| compound | functional | Drude plasma frequency [eV] | v_F,rms [×10⁵ m/s] | ρλ [×10⁻¹⁶ Ω m²] | ħω_p,min [eV] | largest principal value of ω_p [eV] | resistivity–mean free path product along the best axis [×10⁻¹⁶ Ω m²] |
|---|---|---|---|---|---|---|---|
| InMo6Se8 Chevrel phase | r2SCAN | 1.41 | 1.50 | 43.5 | 1.36 | 1.50 | 40.4 |